Simulation summary

A Cl-for-O substitution (ClO) (site 5 of 8) in ordered HfSn0.5Ge0.5O4 (Pm, no. 6) (1/16 substitution) was studied in DFT (LDA) (remark: doubtful: it includes the strain energy of another functional's geometry), where its substitution energy E_sub equals 4.3 eV. InGaS3 (Cc) was studied in DFT (LDA), where its harmonic mean of the directional hole effective masses equals 0.542 m₀.